Computed values

* low-density a-InGaZnO$_4$ (ρ = 5.24 g/cm³), Ga atom (bonded to 4 O at 1.80 to 1.89 Å), pristine, quenched model 7: r2SCAN with semicore states (remark: such values missed their lab check; a learned potential made the glass) ⁷¹Ga QCC (C_Q) 26.2 MHz